* monoclinic ZrO$_2$ (space group P2$_1$/c, #14), Sc on the Zr site next to H at an interstitial site, charge -1, spin 1/2, about C1 symmetry, nucleus: H with 1 O at 0.98 Å and 1 Sc at 2.27 Å, part of the defect, 2.6 Å from the atom with the most spin: HSE (remark: this charge is never the stable one) isotropic ¹H hyperfine coupling a -2.31 MHz, axial ¹H hyperfine coupling b (A∥ = a + 2b) -3.55 MHz, net spin on the atom (in its Voronoi cell) 0.060 electrons, net s spin on the atom (in its PAW sphere) -0.001 electrons, net p spin on the atom (in its PAW sphere) 0.002 electrons
* transfer of the cyclo[CCHCHCHCHCH] ligand from Ru(cyclo[CCHCHCHCHCH])(chd)* to the Ru(0001) surface, leaving Ru(chd)*, chd: 1,3-cyclohexadiene: harmonic transition-state theory on rev-vdW-DF2 (remark: this method missed its lab check on barriers; an adsorbate's ring lies on the surface, and has nearly left its metal) log10 of the forward rate constant in s⁻¹ (200 °C) 7.6, log10 of the forward rate constant in s⁻¹ (300 °C) 8.5, log10 of the forward rate constant in s⁻¹ (400 °C) 9.2
* β-Si3N4(0001) with 6.0 OH and 6.0 NH per nm², Cl atom (bonded to Si; one of 5 alike) of intact adsorbed Si2Cl6, coverage 0.67 per nm²: r2SCAN on r2SCAN+rVV10 geometries (remark: the surface is metastable, as it has a lower form; partly dissociated, with a bond stretched by over 18%; a bond of the surface opens) Bader charge of Cl (ground state) -0.73 e, Bader charge of Cl (with the core hole, counting its charge) 0.02 e, adsorbate's gain of Bader electrons with the core hole (which overstates the charge transfer) 0.08, range of the initial-state Cl 2p3/2 shifts over the like atoms (highest less lowest) 0.52 eV
* bare w-ZnO(10$\bar{1}$0), ordered monolayer of the amine C8H19N (R-NH2 → RNH2*, R = octyl), grafting density 3.98 molecules/nm², 2 per simulation cell: optB88-vdW on rev-vdW-DF2 geometries (remark: not checked against measurements) reaction energy per molecule (from the uncoated surface and the gas, negative if favourable) -2.29 eV
* MoN (space group Pnma), Be migration by the interstitial mechanism, axes b < c < a: optB86b-vdW on r2SCAN geometries (remark: not checked against measurements; the perfect host can distort, which makes this less sure) migration barrier (within the (100) plane) 3.06 eV, upper bound on the migration barrier (in all three dimensions) 3.61 eV, solution energy at the highest saddle (against bulk Be) 5.01 eV
* reaction Ir(EtCp)(chd)* + O* → Ir(cyclo[C(CHCH3)CHCHCHCH])(chd)* + OH* on Ir(211) precovered with 7.7 O per nm², 1.82 nm² cell, chd: 1,3-cyclohexadiene: rev-vdW-DF2 (remark: this method missed its lab check on clean surfaces' barriers; an adsorbate's ring lies on the surface, and has nearly left its metal) activation barrier from the separately adsorbed reactants 1.52 eV
* bare NiO(100), etch step PF3(g) → F (on 1 Ni) + PF2 (on 1 O), which forms POF2, where the POF2 is held as an anion (PF3 breaking its P-F bond), 1.38 nm² cell: r2SCAN+rVV10 (remark: not checked against measurements; no Hubbard U) activation barrier (from an intermediate) 1.01 eV, transition-state energy (relative to the separated reactants) 0.03 eV, reverse barrier (from an intermediate) 0.52 eV, overall barrier (largest rise from any state to a later one) 1.01 eV
* reactant complex of the gas-phase reaction MoH2Cp2 + SiCl(OSiH3)3 → MoHCp2Cl + SiH(OSiH3)3, singlet; second reactant: a molecular model of a chloride; surface modeled: silica: ωB97M-V//ωB97X-D3(BJ) (remark: not checked against measurements) enthalpy at 298 K relative to the separated reactants -34.6 kJ/mol
* rhombohedral Pb$_2$ZrTiO$_6$ (space group R3m, #160), Bi on the Ti site: r²SCAN (remark: this charge state isn't settled) distance from the Bi atom to its nearest neighbour, O (charge +1) 2.04 Å, displacement of the Bi atom from the lattice site (charge +1) 0.09 Å, distance from the Bi atom to its nearest neighbour, O (charge -1) 2.25 Å, displacement of the Bi atom from the lattice site (charge -1) 0.02 Å
* scission of the In-O bond of In(OH)$_2$(H$_2$O)-OSn(OH)$_3$ by HF in aqueous medium, with In(OH)$_2$(H$_2$O)-OSn(OH)$_3$ a cluster model of an oxide of In, Ga, Zn or Sn such as IGZO or ITO, 3 additional explicit waters, etchant concentration 1 mol/L, via initial coordination of the entering group to the metal: r2SCAN-D4/SMD//B3LYP-D4 (remark: this method missed its lab check; includes the metal's uptake of water; the metal may hold too few waters; forms with a further bridge, which can be much lower, were left out) Gibbs energy of the reactant complex relative to the separated reactants (25 °C) -110.0 kJ/mol, Gibbs energy of the first transition state relative to the separated reactants (In-F forms and 2 H transfers, 25 °C) -85.8 kJ/mol, Gibbs energy of the intermediate relative to the separated reactants (with the bond whole and a new group other than water on the metal, 25 °C) -130.9 kJ/mol, Gibbs energy of the second transition state relative to the separated reactants (In-O breaks, 25 °C) -86.0 kJ/mol
* Si dangling bond (backed by three O) with Al in place of the Si near the interface of SiO2 on Si(110), depth in a-SiO$_2$ = 4.3 Å, relative to interface 2: r²SCAN (remark: one site in one model; shallow levels aren't counted) stable charge across the gap of Si 0.00 e
* tetragonal (P42/nmc) ZrO2 with Ge on 6.25% of the cation sites and Ce on 6.25% of the cation sites, stress-free, one quasi-random Zr28Ge2Ce2O64 cell: HSE06 on r2SCAN+rVV10 geometries (remark: the same calculation in r2SCAN+rVV10 missed its lab check) energy relative to the polar Pca21 phase -46.5 meV per formula unit
* diffusion of the pair of substitutional B and a vacancy on Si sites along the (112)[1-10] symmetric tilt grain boundary in C11b WSi2: GGA-PBEsol (remark: not checked against measurements) segregation energy from the same defect in bulk WSi2 (negative if bound) -3.25 eV
* gas-phase reaction GeH$_2$F$_2$ + HF → GeHF$_3$ + H$_2$: transition-state theory with Eckart tunneling on ωB97M-V//ωB97X-D3(BJ) (remark: this method missed its lab check on rates) log10 of the reaction probability per collision (100 °C, high-pressure limit) -22.1, log10 of the reaction probability per collision (200 °C, high-pressure limit) -18.2, log10 of the reaction probability per collision (300 °C, high-pressure limit) -15.7, log10 of the reaction probability per collision (400 °C, high-pressure limit) -13.8
* a-SiO_x with x = 1.5 (simulation cell: Si$_{44}$O$_{66}$), reaction Si-O + HCl → Si-Cl + H-O of one molecule with one Si-O bond, one bond selected for low E$_{product}$, r = 1.63 Å, θ(Si–O–Si) = 153°, nearest neighbors of attacked Si: 4 O, of leaving O: 2 Si: rev-vdW-DF2 on r2SCAN+rVV10 geometries (remark: the same calculation in r2SCAN+rVV10 missed its lab check on reaction energies; the glass is a bond-switching model) reaction energy (from the free gas and the empty glass, negative if favourable) -0.16 eV
* Si$_2$Cl$_6$* → 2 SiCl$_3$* over Si-terminated NiSi$_2$(111) bearing 5.2 CO per nm², 1.15 nm² surface supercell: optB88-vdW//rev-vdW-DF2 (remark: the same calculation in rev-vdW-DF2 missed its lab check on clean surfaces' barriers; only an estimate, as no saddle converged) activation barrier from the adsorbed reactant 1.15 eV, energy of the transition state relative to the gas-phase reactant 0.30 eV